First-principles data

We ran HSE06-D3(BJ)//r2SCAN+rVV10 on the reaction O-H* + Sn(iPr)(NMe2)3 → O-Sn(iPr)(NMe2)2* + HNMe2 (first ligand exchange) on hydroxylated bixbyite In2O3(111), with 3.4 bridging OH per nm² (1.78 nm² cell) (remark: r2SCAN+rVV10 missed its lab check on barriers) and found that its energy barrier measured from the adsorbed state is 0.09 eV, its E_TS relative to separated reactants is -1.67 eV, its E_b,rev referenced to the adsorbed products is 0.02 eV and its effective energy barrier including the desorption step (largest climb from any state to any later state) is 0.79 eV.
We ran RPBE//r2SCAN+rVV10 on the reaction N-HfCl3* + NH3 → N-HfCl2(NH2)* + HCl (co-reactant's ligand exchange; following N-H* + HfCl4 → N-HfCl3* + HCl; the grafted Hf is bonded to one N and three NH2 of the surface) on β-Si3N4(0001) bearing 6.0 NH2 groups and 6.0 NH groups per nm² (1.50 nm² cell) (remark: r2SCAN+rVV10 missed its lab check on barriers) and found that its energy barrier measured from the adsorbed state is 1.47 eV, its E_TS relative to separated reactants is 1.28 eV, its E_a,rev (from an intermediate) is 1.01 eV and its effective energy barrier including the desorption step (largest climb from any state to any later state) is 1.47 eV.
When the reaction Si2Cl6 → Si(SiCl3)Cl2* + Cl* on clean TiN(100) surface (1.16 nm² cell) is calculated with rev-vdW-DF2//r2SCAN+rVV10 (remark: r2SCAN+rVV10 missed its lab check on barriers; a lower path may exist; an unconfirmed saddle; the adsorbed molecule has a nearly broken bond), the reaction barrier from the adsorbed state is 0.23 eV.
We ran r2SCAN+rVV10 on the etch step *IrF4 + *F → IrF5(g) (the Ir is an adatom, and takes F from the terrace) on Ir(111) with a terrace F density of 1.0 per nm² (1.02 nm² cell) (remark: not checked against measurements; a higher saddle may lie on the way; other bonds change too) and found that its E_a is 0.74 eV and its reverse barrier height referenced to the adsorbed products is 0.47 eV.
We ran HSE06-D3(BJ)//r2SCAN+rVV10 on the reaction MoCl5 → MoCl4* + Cl* on a-WO3 surface (4.1 OH nm⁻²) representing the native oxide of tungsten (1.46 nm² cell) (remark: r2SCAN+rVV10 missed its lab check on barriers; one patch of a glass that a learned potential made; the saddle may be that of another motion) and found that its reaction barrier from the adsorbed state is 0.52 eV and its E_TS relative to the separated reactants is -0.95 eV.
When the reaction O-H* + Hf(OtBu)4 → O-Hf(OtBu)3* + tBuOH (Hf(OtBu)4 = tetrakis(tert-butoxo)hafnium) at a full inhibitor layer of trimethoxy(propyl)silane (bound by Si(nPr)(OMe)3 + H* → SiC5H13O2* + CH4O; 2.5 per nm²) on amorphous HfO2 with 6.7 OH per nm² (1.19 nm² cell) is calculated with HSE06-D3(BJ)//r2SCAN+rVV10 (remark: not checked against measurements; crowded by its periodic images; from a constrained structure, not a true saddle; one patch of a glass that a learned potential made), the reaction barrier from the adsorbed state is 4.65 eV.
When the etch step (*O)Si(OH)3 + H2O(g) + NH3(g) → *OH + NH3(g) + Si(OH)4(g) (H2O breaking the last Si-O back bond, with NH3 as the proton's relay; once the site has reacted with 1 H2O) on α-quartz SiO2(0001) with a silanol number of 9.7 OH/nm² (all geminal) (1.44 nm² cell) is calculated with r2SCAN+rVV10 (remark: this method missed its lab check on barriers), the activation energy E_a with respect to the adsorbed reactant state is 0.91 eV and the TS energy relative to isolated reactants is -0.40 eV.
When the etch step *AuCl + *Cl → AuCl2(g) (the Au is an adatom, and takes Cl from the terrace) on Au(111) with a terrace Cl density of 0.9 per nm² (1.16 nm² cell) is calculated with RPBE//r2SCAN+rVV10 (remark: not checked against measurements; the saddle may be that of another motion), the E_a is 0.06 eV and the reverse barrier height referenced to the adsorbed products is 0.80 eV.
We ran ωB97M-V//r2SCAN+rVV10 on the reaction SiH3* + H* → SiH4(g) (recombinative desorption) at an adatom and the nearest rest atom (N-SiH3 and Ga-H) on otherwise H-covered GaN(0001)-2×2 with N adatoms (1.05 nm² cell) (remark: r2SCAN+rVV10 missed its lab check on barriers) and found that its E_a is 3.19 eV, its E_b,rev referenced to the adsorbed products is 0.02 eV and its effective energy barrier including the desorption step (largest climb from any state to any later state) is 3.72 eV.
When the etch step CF4(g) → CF3 (on 1 Ni and 1 O) + F (on 1 Ni) (CF4 breaking its C-F bond) on bare NiO(100) (1.38 nm² cell) is calculated with RPBE//r2SCAN+rVV10 (remark: not checked against measurements; its electronic state is in doubt; no Hubbard U), the energy barrier from the adsorbed state is 2.46 eV, the transition state energy with respect to the separated reactants is 2.73 eV, the reverse reaction barrier is 2.19 eV and the overall barrier (largest rise from any state to a later one) is 2.73 eV.
We ran RPBE//r2SCAN+rVV10 on the ligand transfer F* + TiCl4 → Cl* + TiFCl3, which hands Cl to the added Zr atom (originally bonded to 6 F) on β-ZrF4(100) with one added ZrF4 unit (1.54 nm² cell) (remark: r2SCAN+rVV10 missed its lab check on barriers; a higher saddle may lie on the way; a lower path may exist; the saddle may be that of another motion; this method's largest rise lies between other states) and found that its energy barrier from the adsorbed state is -0.45 eV, its transition state energy with respect to the separated reactants is 0.57 eV, its reverse activation barrier relative to an intermediate is 0.09 eV and its overall activation barrier including product desorption (maximum energy increase from any state to a subsequent one) is 1.07 eV.
When the reaction Hf(NEtMe)4 → Hf(NEtMe)3* + NEtMe* (Hf(NEtMe)4 = tetrakis(ethylmethylamido)hafnium) on clean Mo(110) surface (1.12 nm² cell) is calculated with rev-vdW-DF2//r2SCAN+rVV10 (remark: r2SCAN+rVV10 missed its lab check on barriers; an unconfirmed saddle; crowded by its periodic images), the reaction barrier from the adsorbed state is 0.58 eV and the E_TS relative to the separated reactants is -2.60 eV.
We ran RPBE//r2SCAN+rVV10 on the reaction Si2H6(g) + Cl* → SiH3* + SiH3Cl(g) (exchange with a surface group; the two bonds swap partners) at a surface Ge atom next to Ge on Cl-terminated Si(001)-(2×1) (2.36 nm² cell) (remark: not checked against measurements) and found that its energy barrier measured from the adsorbed state is 2.90 eV, its E_TS relative to separated reactants is 3.04 eV and its E_b,rev referenced to the adsorbed products is 2.34 eV.
We ran r2SCAN+rVV10 on the reaction SiCl2(g) → SiCl2* (addition to dangling bonds; the Si atom bridges the two sites) at the two atoms of the upper terrace's last dimer (bare Si and bare Si) on otherwise H-covered Si(001)-(2×1) with SB steps (rebonded) (4.73 nm² cell) (remark: this method missed its lab check on barriers; no saddle was found) and found that its energy barrier measured from the start of the path is 0.00 eV.
When the reaction OH* + EtOH → OEt* + H2O (EtOH = ethanol) on amorphous Ta2O5 with 4.7×10¹⁴ OH/cm² (1.27 nm² cell) is calculated with ωB97M-V//r2SCAN+rVV10 (remark: r2SCAN+rVV10 missed its lab check on barriers; one patch of a glass that a learned potential made; the slab has a lower form), the reaction barrier from the adsorbed state is 0.86 eV and the E_TS relative to the separated reactants is -0.39 eV.
We ran ωB97M-V//r2SCAN+rVV10 on the reaction N-H* + SiH4 → N-SiH3* + H2 on amorphous Si2N2O with 1.7 NH2, 3.4 OH and 3.4 NH per nm² (1.18 nm² cell) (remark: r2SCAN+rVV10 missed its lab check on barriers; its edge-sharing tetrahedra may be unusually reactive; one patch of a glass that a learned potential made; the slab has a lower form) and found that its reaction barrier from the adsorbed state is 1.65 eV and its E_TS relative to the separated reactants is 1.31 eV.
When the reaction O-H* + O-HfCl3* → (O)2HfCl2* + HCl (later ligand exchange; following O-H* + HfCl4 → O-HfCl3* + HCl; the grafted Hf is bonded to one O and two OH of the surface) on hydroxylated (0001) slab of hexagonal La2O3 bearing 10.0 OH per square nanometer of surface (1.20 nm² cell) is calculated with r2SCAN+rVV10 (remark: this method missed its lab check on barriers; a lower path may exist; the saddle may be that of another motion), the E_a is 1.81 eV, the E_b,rev referenced to the adsorbed products is 0.11 eV and the effective energy barrier including the desorption step (largest climb from any state to any later state) is 2.18 eV.
We ran rev-vdW-DF2//r2SCAN+rVV10 on the reaction [C6H5N]H* + RuO4 → [C6H5N]ORuO2(OH)* at a full inhibitor layer of aniline (bound by aniline → C6H6N* + ½ H2; 5.4 per nm²), less one molecule per cell, on clean Cu(111) surface (1.48 nm² cell) (remark: not checked against measurements; the adsorbed precursor is ionized, so this holds only at about one per cell) and found that its reaction barrier from the adsorbed state is 0.83 eV.
When the reaction O-H* + HfCl4 → O-HfCl3* + HCl (first ligand exchange) on hydroxylated α-Al2O3(1-102), with 4.1 terminal OH and 4.1 bridging OH per nm² (1.22 nm² cell) is calculated with r2SCAN+rVV10 (remark: this method missed its lab check on barriers), the forward barrier from an intermediate state is 1.70 eV, the E_TS relative to separated reactants is -2.09 eV, the E_a,rev (from an intermediate) is 1.69 eV and the effective energy barrier including the desorption step (largest climb from any state to any later state) is 1.89 eV.
We ran RPBE//r2SCAN+rVV10 on the reaction BH2* → BH* + H* (decomposition of an adsorbed fragment; the group's H moves to a surface Si atom that is three or more bonds from its site, and its B atom bonds to a surface Si atom that is two bonds from its site) at the two atoms of one dimer (Si-BH2 and Si-H) on otherwise clean silicon (001) surface with 2×1 periodicity and a single carbon atom immediately below the reaction site (2.36 nm² cell) (remark: r2SCAN+rVV10 missed its lab check on barriers; the surface rearranged as it relaxed) and found that its E_a is 0.87 eV and its E_a,rev is 1.03 eV.
When the ligand transfer F* + HCl → Cl* + HF, which hands Cl to a top Al atom (originally bonded to 6 F) on α-AlF3(01-12) at its sixfold site (1.92 nm² cell) is calculated with r2SCAN+rVV10 (remark: this method missed its lab check on barriers; a higher saddle may lie on the way; a lower path may exist; the barrier may be largely the molecule's release from another site; the saddle may be that of another motion), the energy barrier from the adsorbed state is 1.44 eV, the transition state energy with respect to the separated reactants is 0.32 eV, the reverse barrier height referenced to the adsorbed products is 1.47 eV and the overall activation barrier including product desorption (maximum energy increase from any state to a subsequent one) is 1.50 eV.
We ran ωB97M-V//r2SCAN+rVV10 on the reaction O-H* + O-GaEt2* → (O)2GaEt* + C2H6 (later ligand exchange; following O-H* + GaEt3 → O-GaEt2* + C2H6; the grafted Ga is bonded to one O and one OH of the surface) on OH-covered wurtzite ZnO(0001) with 5.6 bridging OH groups per nm² (1.08 nm² cell) (remark: r2SCAN+rVV10 missed its lab check on barriers; may be largely strain; the polar slab has an unscreened field) and found that its E_a is 1.56 eV and its E_b,rev referenced to the adsorbed products is 1.02 eV.
We ran rev-vdW-DF2//r2SCAN+rVV10 on the etch step *ZrF4 + HF(g) → *ZrF4-F + H (on 1 O) (HF splitting its H-F bond) on fluorinated monoclinic ZrO2(-111), with 18.0 F per nm² (at a site with one Zr that starts bonded to O at 1.97, O at 1.99, O at 2.24, F at 2.02, F at 2.07, F at 2.16 and F at 2.36 Å, 1.33 nm² cell) (remark: not checked against measurements; the surface is metastable, as it has a lower form) and found that its activation energy E_a with respect to the adsorbed reactant state is 1.17 eV and its TS energy relative to isolated reactants is 0.55 eV.
When the reaction Bi (adatom) + Sb (top layer) → Bi (top layer) + Sb (adatom) (an adatom's exchange into the top layer) on clean GaSb(110) (1.58 nm² cell) is calculated with rev-vdW-DF2//r2SCAN+rVV10 (remark: not checked against measurements), the E_a is 0.81 eV and the E_a,rev is 0.60 eV.